- wurtzite AlN (0001) film sandwiched between short-circuited IrO₂-terminated SrIrO₃(001) electrodes, 8 cation planes thick, cubic perovskite SrIrO3 strained to fit the film, single domain, at the interface that the polarization points away from: r²SCAN+rVV10 (remark: not checked against measurements; an electrode reconstructed; an interface reacted) number of contacts per unit area between film Al and electrode Ir atoms 10.7 per nm², shortest distance from a film aluminum atom to an electrode iridium atom 2.52 Å, interatomic distance averaged over Al(film)···Ir(electrode) contacts 2.97 Å, number of contacts per unit area between film N and electrode Sr atoms 8.0 per nm², shortest distance from a film nitrogen atom to an electrode strontium atom 2.67 Å, interatomic distance averaged over N(film)···Sr(electrode) contacts 2.83 Å